Simulation summary

Task: estimate the DFT-LDA result for a 2D sheet of Sc4C2F3.
Answer: electronic DOS in a window of about ±0.4 eV centered on the Fermi energy 0.295 states/eV per atom